Simulation summary

| Crystal | Symmetry | Theory | Computed E_g (direct) [eV] |
|---|---|---|---|
| CdPSeS2 | C2/m, No. 12 | DD-PBE0 | 3.232 |
| Cs2InSb | Amm2 | DFT-LDA | 0.199 |